Simulation summary

At the r²SCAN level, an In atom (bonded to 4 O; to 5 O without the defect; 3.97 Å from the defect) at an O vacancy holding two H (charge +2; as one H on metal and a hydroxyl; the missing O was bonded to 2 Ga and 1 Zn; nearest metals Ga at 1.8 Å, Zn at 1.9 Å, Ga at 2.4 Å, In at 2.8 Å and Zn at 3.6 Å) in amorphous InGaZnO4 (cooled at 270 K/ps) (remark: not checked against measurements; a learned potential made the glass; includes a lasting rearrangement of the glass; without the cell's charged background, about 0.2 eV higher per unit of positive charge; with the core hole its sign may differ) shows an In 1s BE shift (initial state only) vs. mean In BE of the defect-free film of 0.72 eV and an initial-state In 1s core-level shift (CLS) from the same atom's binding energy in the pristine structure of 0.28 eV.